* Zr4InTe8 in R-3m, neutral C interstitial, 26-atom cell: r2SCAN meta-GGA density of states within about 0.4 eV of the Fermi energy 0.262 states/eV per atom
* triclinic ordered Sn0.6Ge0.4Se2 in P-1, neutral Se vacancy defect (site 4 of 5), 30-atom host supercell: rVV10 density of states within about 0.4 eV of the Fermi energy 0.330 states/eV per atom
* cubic MgLaRh4 in F-43m, neutral La vacancy defect, 24-atom host supercell: HSE06 hybrid DFT density of states within about 0.4 eV of the Fermi energy 0.662 states/eV per atom
* monoclinic Mn3InGaAl in Pm: GGA-PBEsol density of states within about 0.4 eV of the Fermi energy 0.583 states/eV per atom, spin polarization near the Fermi level -35.83 %, largest local magnetic moment (spin contribution) 2.587 μ_B, formation energy referenced to the Cmmm phases of Mn3Ga2Al and Mn3In2Al 22.28 meV atom⁻¹
* cubic Nb3Au in Pm-3n, Lu dopant on a Nb site, 1 of 24 replaced: GGA-PBEsol density of states within about 0.4 eV of the Fermi energy 1.100 states/eV per atom
* NiAg2Cu5 in R3m: r2SCAN meta-GGA density of states within about 0.4 eV of the Fermi energy 0.429 states/eV per atom, spin polarization near the Fermi level -23.95 %, largest local magnetic moment (spin contribution) 0.383 μ_B
* hexagonal La6ZnBi2 in P-62m, Al dopant on a Zn site, x_Al = 25%: DFT-LDA density of states within about 0.4 eV of the Fermi energy 1.312 states/eV per atom
* tetragonal La4Bi3Te in I4/mmm: r2SCAN meta-GGA density of states within about 0.4 eV of the Fermi energy 0.340 states/eV per atom
* orthorhombic SrMg5In2 in Immm: HISS density of states within about 0.4 eV of the Fermi energy 0.318 states/eV per atom
* tetragonal VPd3Au12 in P4/mmm: r2SCAN meta-GGA density of states within about 0.4 eV of the Fermi energy 0.441 states/eV per atom, spin polarization near the Fermi level 23.63 %, largest local magnetic moment (spin contribution) 2.624 μ_B
* NbCuSe2 in P63mc, neutral Nb vacancy, 32-atom cell: rVV10 density of states within about 0.4 eV of the Fermi energy 0.292 states/eV per atom
* orthorhombic AgCu4Al3 in Pmma: r²SCAN+SOC density of states within about 0.4 eV of the Fermi energy 0.227 states/eV per atom
* hexagonal Ti2W2AlC3 in P-6m2, N dopant on a C site (next to 6 Ti), x_N = 16.7%: GGA-PBEsol density of states within about 0.4 eV of the Fermi energy 0.522 states/eV per atom
* CaPt4Au8 in C2/m, neutral Au-on-Pt antisite, 26-atom cell: GGA-PBEsol density of states within about 0.4 eV of the Fermi energy 0.440 states/eV per atom
* rhombohedral Cd2HgO3 in R-3m: GGA-PBEsol density of states within about 0.4 eV of the Fermi energy 0.221 states/eV per atom
* monoclinic Ti5VC3N3 in Pm: GGA-PBEsol density of states within about 0.4 eV of the Fermi energy 0.375 states/eV per atom
* orthorhombic Ta2W3C5 in Amm2: HSE06 hybrid DFT density of states within about 0.4 eV of the Fermi energy 0.410 states/eV per atom
* hexagonal YRh3Cu2 in P6/mmm, neutral O interstitial, 36-atom host supercell: HSE06 hybrid DFT density of states within about 0.4 eV of the Fermi energy 0.650 states/eV per atom
* tetragonal Ca2Zn4GeSi3 in P-4m2: optB86b-vdW density of states within about 0.4 eV of the Fermi energy 0.198 states/eV per atom
* orthorhombic CrGe2 in Pnma: r2SCAN meta-GGA density of states within about 0.4 eV of the Fermi energy 0.270 states/eV per atom, modulus of rigidity (Hill average) 117.9 GPa, VRH Young's modulus 282.7 GPa, Hill-averaged Poisson ratio 0.199, longitudinal wave speed cL in a polycrystal 6.378 km/s, transverse sound velocity vt of the polycrystalline aggregate 3.910 km/s
* Sr2Au3Al6 in P31m, Ca substituting for Sr, 1 in 6: HSE06 hybrid DFT density of states within about 0.4 eV of the Fermi energy 0.335 states/eV per atom
* orthorhombic YMnB4 in Pbam: r2SCAN meta-GGA density of states within about 0.4 eV of the Fermi energy 0.234 states/eV per atom, spin polarization near the Fermi level 20.85 %, largest local magnetic moment (spin contribution) 2.059 μ_B
* triclinic barium bismuthate (BaBiO3) in P-1, Sn dopant on a Bi site (site 2 of 2), 1 of 6 replaced: optB86b-vdW density of states within about 0.4 eV of the Fermi energy 0.122 states/eV per atom
* rhombohedral ferric oxide (Fe2O3) in R-3c, Co dopant on a Fe site, 1 of 16 replaced: N12 density of states within about 0.4 eV of the Fermi energy 1.037 states/eV per atom, spin polarization near the Fermi level -41.14 %, cell spin magnetic moment 31.78 μ_B, largest local magnetic moment (spin contribution) 3.295 μ_B
* rhombohedral Ta2Mn3Ge in R-3m: GGA-PBEsol density of states within about 0.4 eV of the Fermi energy 0.954 states/eV per atom, spin polarization near the Fermi level 45.99 %, largest local magnetic moment (spin contribution) 1.118 μ_B
* orthorhombic Ca2Pt3AuGe4 in C222, In dopant on a Ge site (site 1 of 3), 1 of 12 replaced: BEEF-vdW density of states within about 0.4 eV of the Fermi energy 0.439 states/eV per atom
* Ca2IrO4 in Cmmm, neutral Ca vacancy, 28-atom cell: DFT-LDA density of states within about 0.4 eV of the Fermi energy 0.530 states/eV per atom
* tetragonal SrMg2Sn2 in P4/nmm, neutral Sr interstitial, 30-atom host supercell: GGA-PBEsol density of states within about 0.4 eV of the Fermi energy 0.234 states/eV per atom
* Co2Ni4CuPt3 in C2: r2SCAN meta-GGA density of states within about 0.4 eV of the Fermi energy 0.911 states/eV per atom, spin polarization near the Fermi level -64.05 %, largest local magnetic moment (spin contribution) 2.089 μ_B, formation energy referenced to the Imm2 phases of CoNi2Cu2 and CoNi2Pt2 -10.22 meV atom⁻¹
* tetragonal Hf4CuZn3 in P4/mmm, neutral Hf-on-Zn antisite (site 2 of 2), 32-atom host supercell: r2SCAN meta-GGA density of states within about 0.4 eV of the Fermi energy 0.791 states/eV per atom
* monoclinic Ca5Ag in C2/m, neutral Ag interstitial, 36-atom host supercell: optPBE-vdW density of states within about 0.4 eV of the Fermi energy 1.085 states/eV per atom
* Hf2Zr7 in P-62m, Nb substituting for Hf, 1 in 6: r²SCAN+SOC density of states within about 0.4 eV of the Fermi energy 1.074 states/eV per atom